Crystal  Symmetry  Case  Method  Result
Nd(OH)2Cl  P21/m  -  r2SCAN  E_f -2.28 eV per atom
CdAg5Mg2  #123  -  r2SCAN+rVV10  Wulff-averaged surface energy 1.198 J/m2; equilibrium crystal shape (ECS) flatness 1; elongation ratio of the Wulff shape 1.01; sphericity (Wulff construction) 0.96; energy of formation for a particle 5 nanometres in size 0.047 eV per atom
PdCaF4  #140  (100)-oriented surface  band alignment in G0W0 (on r2SCAN's bands)  ionisation energy of the most stable surface (G₀W₀) 8.78 eV; one-shot GW electron affinity at the most stable facet 3.87 eV
Lu4GeSe3  #139  -  r2SCAN  E_f -1.69 eV per atom